| Crystal | Case | Method | Calculated band gap [eV] |
|---|---|---|---|
| Mo4VSi3 | (101) thin film, approximately 11 Å thick, indexed in the ordered unit cell, with Nb on the outermost Mo sites | DFT-HSE06 | 0.00 |